According to r²SCAN+rVV10 on rescaled r²SCAN geometries, sulfur trapped by the aluminum vacancy in tetragonal TiAl₃ (titanium trialuminide) (space group I4/mmm) (most favorable of the nonequivalent Al sites, S surrounded by 4 Ti and 8 Al atoms) (remark: not checked against measurements) has a binding energy of interstitial S to the vacancy (positive if they attract, without zero-point energy) of 4.73 eV and a binding energy of interstitial S to the vacancy (positive if they attract, with zero-point energy from r2SCAN) of 4.76 eV.

At the RPBE on rescaled r²SCAN geometries level, sulfur trapped by the aluminum vacancy in tetragonal AlN₂Ti (space group I4₁/amd) (S coordinated to 2 N, one Ti atom shifted from its own site onto the Al sublattice) (remark: not checked against measurements; the small cell strains the interstitial, raising its energy; the lone vacancy reconstructs, with one Ti atom moved from its own site to a site of Al) shows a binding energy of interstitial S to the vacancy (positive if they attract, without zero-point energy) of 0.99 eV and a binding energy of interstitial S to the vacancy (positive if they attract, with zero-point energy from r2SCAN) of 1.00 eV.